DFT results

Task: estimate the r²SCAN result for Hf_Ta at the (112) CTB in cubic Ta (space group Im$\bar{3}$m) (after sliding sideways from the ideal structure) (remark: not checked against measurements).
Answer: E$_{seg}$ at the site nearest the fault plane, negative for binding -0.132 eV